Task: estimate the DFT-r2SCAN result for As2NiY6 [P-62m, hexagonal].
Answer: ħω_p 2.22 eV, v_F,rms 3.01 ×10⁵ m/s, product of resistivity and mean free path 31.2 ×10⁻¹⁶ Ω m², lowest free-carrier plasma energy 1.39 eV, largest principal plasma frequency 3.30 eV and ρλ along the most favorable axis 14.4 ×10⁻¹⁶ Ω m²

Q: What does r2SCAN+rVV10 give for Br9Cs3Gd2 [R-3c, rhombohedral]?
A: The absolute value of the nuclear quadrupole coupling constant of gadolinium is 152 MHz and the highest Gd NQR frequency is 75.9 MHz.

Task: estimate the DFT-r2SCAN result for As2CuLa2MnO2 [P-4m2, tetragonal].
Answer: ħω_p 2.14 eV, v_F,rms 3.78 ×10⁵ m/s, product of resistivity and mean free path 42.5 ×10⁻¹⁶ Ω m², lowest free-carrier plasma energy 0.72 eV, largest principal plasma frequency 2.58 eV and ρλ along the most favorable axis 29.9 ×10⁻¹⁶ Ω m²

Q: What does DFT-r2SCAN give for B2GeLa3Rh9 [P-3m1, trigonal]?
A: The Fermi-level DOS projected onto La 5d orbitals (per eV per La atom) is 0.083, the Fermi-level DOS projected onto La 4f orbitals (per eV per La atom) is 0.015, the Fermi-level DOS projected onto Rh 4d orbitals (per eV per Rh atom) is 1.13, the Fermi-level DOS projected onto Ge 4s orbitals (per eV per Ge atom) is 0.002, the Fermi-level DOS projected onto Ge 4p orbitals (per eV per Ge atom) is 0.044 and the Fermi-level DOS projected onto B 2p orbitals (per eV per B atom) is 0.037.

Task: estimate the DFT-r2SCAN result for GePdSc [P-62m, hexagonal].
Answer: shear modulus μ 59.9 GPa, E 156 GPa, transverse contraction ratio 0.30, theoretical density 7.25 g/cm³, B 132 GPa and elastic anisotropy (universal index) 0.21

Task: estimate the r2SCAN+U+rVV10 result for Cr2F12Mg [P-1, triclinic].
Answer: ⟨V_Bader⟩(Mg) 4.5 Å3, ⟨V_Bader⟩(Cr) 5.8 Å3 and ⟨V_Bader⟩(F) 13.4 Å3

Task: estimate the DFT-r2SCAN result for GaO11V3Zn2 [P-1, triclinic].
Answer: Zn 3d electron count per atom (filled states) 9.9, occupied Zn 3d band center relative to the valence band maximum -4.06 eV, Ga 4s electron count per atom (filled states) 0.5, occupied Ga 4s band center relative to the valence band maximum -6.19 eV, Ga 4p electron count per atom (filled states) 0.7 and occupied Ga 4p band center relative to the valence band maximum -4.20 eV

Task: estimate the r2SCAN+rVV10 result for Ho5NiSb2 [Pnma].
Answer: Ni local moment (4f moments not included) 0.11 μB